Simulation summary

| formula | symmetry | system | theory | remark | E_surf [J/m^2] |
|---|---|---|---|---|---|
| CaIrP | P213 | (001) surface, 9.2 Å film | HSE | doubtful: it includes the strain energy of another functional's geometry | 1.47 |
| FeIr4Rh3 | C2/m | (010) surface, 4.0 Å film | PET-OMat-S (machine-learned potential) | - | 2.59 |
| tetragonal Ba4 La1 O5 | I4 | (1 0 0) facet, 17.1-Å-thick slab | WC | doubtful: it includes the strain energy of another functional's geometry | 0.96 |
| orthorhombic S1 Sc3 Se2 | Immm | (1 0 0) facet, 9.4-Å-thick slab | r²SCAN | - | 0.99 |